Simulation summary

At the GGA-PBEsol level, the (11-20) surface of SrPtZn [P-6m2] (8.6 Å film) shows a surface energy of 0.96 J/m^2. At the GAM level, Ti2TaW2Mo4(1 0 0) [C2/m] (film 19.1 angstroms in thickness) (remark: doubtful: it includes the strain energy of another functional's geometry) shows a surface energy of 3.67 J/m^2. According to r2SCAN+SOC, L21 ScPd2In(1 1 0) (film 6.9 angstroms in thickness) (remark: doubtful: it includes the strain energy of another functional's geometry) has a surface energy of 1.26 J/m^2. According to GGA-PBEsol, MgCd2SSe2(0 1 0) [Cmc21] (film 3.6 angstroms in thickness) has a surface energy of 0.34 J/m^2. According to r²SCAN, Ti2VC(11-20) [P63/mmc] (film 5.9 angstroms in thickness) has a surface energy of 2.30 J/m^2. At the SG4 level, BaAu2GaAl(1 0 0) [I-4m2] (film 6.7 angstroms in thickness) (remark: doubtful: it includes the strain energy of another functional's geometry) shows a surface energy of 0.88 J/m^2. At the DFT-LDA level, the (001) surface of RuGeSi [P4/nmm] (10.7 Å film) (remark: doubtful: it includes the strain energy of another functional's geometry) shows a surface energy of 1.30 J/m^2. At the vdW-DF2 level, GeSiC(1 0 0) [I41md] (film 10.0 angstroms in thickness) (remark: doubtful: it includes the strain energy of another functional's geometry) shows a surface energy of 0.84 J/m^2. At the r2SCAN+SOC level, Sr3Mg2Au3Sn(0 1 0) [Amm2] (film 13.5 angstroms in thickness) (remark: doubtful: it includes the strain energy of another functional's geometry) shows a surface energy of 0.84 J/m^2. At the GGA-PBEsol level, the (001) surface of scheelite-type CaMoO4 [I41/a] (8.5 Å film) shows a surface energy of 0.47 J/m^2. At the MACE-MPA-0 (machine-learned potential) level, Ba6Sr8Ni(11-20) [R-3] (film 11.3 angstroms in thickness) shows a surface energy of 0.30 J/m^2. At the HSE level, Hf4TiN5(1 0 0) [I4/m] (film 10.6 angstroms in thickness) (remark: doubtful: it includes the strain energy of another functional's geometry) shows a surface energy of 2.07 J/m^2. At the DFT-LDA level, the (3 1 1) face of purple gold (AuAl2) (film 16.3 angstroms in thickness) (remark: doubtful: it includes the strain energy of another functional's geometry) shows a surface energy of 1.71 J/m^2. At the PET-OMAD-S (machine-learned potential) level, the (001) surface of SrZnCl4 [I41/a] (14.3 Å film) shows a surface energy of 0.20 J/m^2. At the DFT-LDA level, NiAs-type palladium monotelluride(10-10) (film 3.6 angstroms in thickness) shows a surface energy of 0.69 J/m^2. According to SG4, Sc2ZnAl2(1 0 0) [P4/mbm] (film 13.1 angstroms in thickness) (remark: doubtful: it includes the strain energy of another functional's geometry) has a surface energy of 1.67 J/m^2. At the GGA-PBEsol level, Cs2MgSnTe4(1 0 0) [I-42m] (film 9.0 angstroms in thickness) shows a surface energy of 0.18 J/m^2. At the r²SCAN level, SrAlSiH(11-20) [P3m1] (film 16.8 angstroms in thickness) shows a surface energy of 1.00 J/m^2. According to HSE, the (100) surface of ZrTa2N [P4/nmm] (9.9 Å film) (remark: doubtful: it includes the strain energy of another functional's geometry) has a surface energy of 2.66 J/m^2. According to r²SCAN, the (110) surface of TiTcCoSn [F-43m] (8.7 Å film) has a surface energy of 2.11 J/m^2. According to AM05, the (100) surface of MgCo2B2 [I4/mmm] (5.1 Å film) (remark: doubtful: it includes the strain energy of another functional's geometry) has a surface energy of 2.97 J/m^2. According to WC, Pd8Au(1 0 0) [I4/mmm] (film 12.4 angstroms in thickness) (remark: doubtful: it includes the strain energy of another functional's geometry) has a surface energy of 2.01 J/m^2. At the r2SCAN+SOC level, Y3N2(11-20) [R-3m] (film 6.9 angstroms in thickness) (remark: doubtful: it includes the strain energy of another functional's geometry) shows a surface energy of 1.39 J/m^2. According to r²SCAN, the (110) surface of TiRhCu [I4mm] (8.9 Å film) has a surface energy of 1.97 J/m^2. According to DFT-LDA, WSi(1 0 0) [P4/nmm] (film 11.0 angstroms in thickness) (remark: doubtful: it includes the strain energy of another functional's geometry) has a surface energy of 3.42 J/m^2. According to GGA-PBEsol, Mg2Y3Au3In(0 1 0) [Amm2] (film 13.0 angstroms in thickness) has a surface energy of 1.44 J/m^2. At the r2SCAN+D3(BJ)+SOC level, the (100) surface of CuBiSF2 [Cmcm] (7.7 Å film) (remark: doubtful: it includes the strain energy of another functional's geometry) shows a surface energy of 0.39 J/m^2. At the HSE level, inverse perovskite Ba3GeO(1 0 0) [Pnma] (film 15.1 angstroms in thickness) (remark: doubtful: it includes the strain energy of another functional's geometry) shows a surface energy of 0.42 J/m^2. According to optB88-vdW, the (110) surface of LiCu2Si [Fm-3m] (8.0 Å film) (remark: doubtful: it includes the strain energy of another functional's geometry) has a surface energy of 1.25 J/m^2. According to HISS, TaAu5(1 0 0) [C2/m] (film 6.0 angstroms in thickness) (remark: doubtful: it includes the strain energy of another functional's geometry) has a surface energy of 0.99 J/m^2. At the GGA-PBEsol level, TaNbSn(1 0 0) [I4mm] (film 12.3 angstroms in thickness) shows a surface energy of 2.30 J/m^2. According to r²SCAN, the (110) surface of RhCo2Al3 [P4/mmm] (6.1 Å film) (remark: doubtful) has a surface energy of 2.21 J/m^2.